DFT results

1. Tc4N [P2/m]: r2SCAN net magnetic moment μ 0.00 μB per atom
2. Mn3Fe3Co2Ni4 [P4mm]: r2SCAN net magnetic moment μ 2.32 μB per atom
3. Ta2TiGeC2 [P63mc]: r2SCAN net magnetic moment μ 0.00 μB per atom
4. ReWZr [Imma]: r2SCAN net magnetic moment μ 0.00 μB per atom
5. WC [I41md]: r2SCAN net magnetic moment μ 0.00 μB per atom
6. RuTa3 [P4/mmm]: r2SCAN net magnetic moment μ 0.00 μB per atom
7. PtRhFe5Mn [P4mm]: r2SCAN net magnetic moment μ 2.44 μB per atom
8. Pa2YC3 [I41/amd]: r2SCAN net magnetic moment μ 0.00 μB per atom
9. NiMoP [P-62m]: r2SCAN net magnetic moment μ 0.00 μB per atom
10. PbCa2O4 [Pbam]: r2SCAN net magnetic moment μ 0.00 μB per atom
11. TaWGaC [P63mc]: r2SCAN net magnetic moment μ 0.00 μB per atom
12. infinite-layer CuSrO2 [P4/mmm]: r2SCAN net magnetic moment μ 0.00 μB per atom
13. Hf2BSb [P63/mmc]: r2SCAN net magnetic moment μ 0.00 μB per atom
14. Fe5Co4Al [P4mm]: r2SCAN (remark: the magnetic order is undecided) net magnetic moment μ 0.00 μB per atom
15. IrOs2TiZrSc [P4mm]: r2SCAN net magnetic moment μ 0.00 μB per atom
16. Nb2PS [P-6m2]: r2SCAN net magnetic moment μ 0.00 μB per atom